Computed values

* low quartz (silicon dioxide), N_O-Sn_Si, charge 0, spin 1/2, about C1 symmetry, nucleus: O with 2 Si at 1.62 Å, 2.79 Å from the atom with the most spin: HSE ¹⁷O isotropic hyperfine coupling constant 0.96 MHz, axial component of the ¹⁷O hyperfine tensor, (A∥ − A_iso)/2 -1.50 MHz, ¹⁷O quadrupolar coupling constant C_Q -5.14 MHz, asymmetry of the EFG tensor 0.20, net spin within the atom's Voronoi cell 0.006 electrons, spin-up minus spin-down p occupation in the atom's PAW sphere 0.006 electrons
* m-hafnia, Y_Hf, charge +1, spin 1, about C1 symmetry, nucleus: O with 2 Hf at 2.14 to 2.17 Å and 1 Y at 2.36 Å, with the most spin: HSE (remark: a lower, rearranged state exists) ¹⁷O isotropic hyperfine coupling constant -22.0 MHz, axial component of the ¹⁷O hyperfine tensor, (A∥ − A_iso)/2 -60.4 MHz, ¹⁷O quadrupolar coupling constant C_Q -14.5 MHz, asymmetry of the EFG tensor 0.29, net spin within the atom's Voronoi cell 0.814 electrons, atomic s spin population ρ_s (PAW sphere) 0.011 electrons
* rutile titania in P4₂/mnm, V_Ti, charge 0, spin 1, about C1 symmetry, nucleus: O with 1 O at 1.21 Å and 2 Ti at 2.41 to 2.61 Å, 1.21 Å from the atom with the most spin: r2SCAN on HSE06 geometries (remark: the state is in doubt; in a test radical the isotropic part was over 25% off the all-electron value) ¹⁷O isotropic hyperfine coupling constant -50.1 MHz, axial component of the ¹⁷O hyperfine tensor, (A∥ − A_iso)/2 38.2 MHz
* InGaZnO₄ (IGZO) in P2/m, Si_Ga-Oᵢ, Ga and Zn ordered in rows, charge 0, spin 1/2, about C1 symmetry, nucleus: O with 1 Si at 1.70 Å and 1 Zn at 1.93 Å, part of the defect and with the most spin: DD-PBE0 on HSE06 geometries (remark: this charge is never the stable one) ¹⁷O isotropic hyperfine coupling constant -50.2 MHz, axial component of the ¹⁷O hyperfine tensor, (A∥ − A_iso)/2 -87.4 MHz, ¹⁷O quadrupolar coupling constant C_Q -7.90 MHz, net spin within the atom's Voronoi cell 0.519 electrons
* baddeleyite (zirconium dioxide), V_Zr, charge -1, spin 1/2, about C1 symmetry, nucleus: O with 1 O at 1.31 Å and 2 Zr at 2.20 to 2.39 Å, 1.31 Å from the atom with the most spin: HSE (remark: the state is in doubt) ¹⁷O isotropic hyperfine coupling constant -32.9 MHz, axial component of the ¹⁷O hyperfine tensor, (A∥ − A_iso)/2 -57.5 MHz, ¹⁷O quadrupolar coupling constant C_Q -13.9 MHz, asymmetry of the EFG tensor 0.59, net spin within the atom's Voronoi cell 0.322 electrons, atomic s spin population ρ_s (PAW sphere) 0.006 electrons
* c-indium(III) oxide, Zn_In-Hᵢ, charge +1, spin 1/2, on the In site with 6 O at a mean 2.19 Å, about C1 symmetry, nucleus: O with 3 In at 2.16 to 2.27 Å, with the most spin: DD-PBE0 on HSE06 geometries ¹⁷O isotropic hyperfine coupling constant -45.2 MHz, axial component of the ¹⁷O hyperfine tensor, (A∥ − A_iso)/2 -120 MHz, ¹⁷O quadrupolar coupling constant C_Q -12.8 MHz, net spin within the atom's Voronoi cell 0.805 electrons
* monoclinic gallium(III) oxide, Fe_Ga-Hᵢ, charge +1, spin 5/2, on the Ga site with 6 O at a mean 2.00 Å, about Cs symmetry, nucleus: O with 3 Ga at 1.87 to 2.10 Å and 1 Fe at 1.97 Å, 1.97 Å from the atom with the most spin: HSE ¹⁷O isotropic hyperfine coupling constant -11.6 MHz, axial component of the ¹⁷O hyperfine tensor, (A∥ − A_iso)/2 -3.51 MHz, ¹⁷O quadrupolar coupling constant C_Q -2.46 MHz, asymmetry of the EFG tensor 0.05, net spin within the atom's Voronoi cell 0.124 electrons, atomic s spin population ρ_s (PAW sphere) 0.007 electrons
* alpha-aluminum oxide in R3̄c, C_Al-V_Al, charge +1, spin 3/2, about C1 symmetry, nucleus: O with 3 Al at 1.87 to 1.94 Å, 5.13 Å from the atom with the most spin, mean of 2 alike: HSE (remark: a state with opposed spins is lower; the ground state is unsure) ¹⁷O isotropic hyperfine coupling constant -16.3 MHz, axial component of the ¹⁷O hyperfine tensor, (A∥ − A_iso)/2 -40.3 MHz, ¹⁷O quadrupolar coupling constant C_Q -13.1 MHz, asymmetry of the EFG tensor 0.20, net spin within the atom's Voronoi cell 0.779 electrons, atomic s spin population ρ_s (PAW sphere) 0.012 electrons